Calculated properties

- In<sub>2</sub>GaAs<sub>3</sub> [Imm2], lattice fixed to that of In<sub>2</sub>GaP<sub>3</sub>: PBE softest optical mode frequency at q = 0 (negative if unstable) 42.26 cm^-1